Computed values

Au8In3Ga2 (C2/m) by r²SCAN => width of the hyperbolic frequency range 0.00 eV, average interband ε₂ between 800 and 2500 nm 64
In2Zr5Si2 (Cmce, #64) by r²SCAN => unscreened free-carrier plasma energy ħω_p 2.29 eV, smallest eigenvalue of the unscreened plasma frequency tensor 1.47 eV, lowest plasmon excitation energy 15.78 eV, fraction of incident sunlight absorbed by an opaque specimen 47 %, visible light transmittance of a 10 nm film 25 %, width of the hyperbolic frequency range 0.00 eV